Simulation summary

Formula  Symmetry  Functional  Transverse sound velocity vt of the polycrystalline aggregate [km/s]  Elastic Debye temperature θD [K]
HfNb2Mn  Immm  PBEsol  2.389  314.6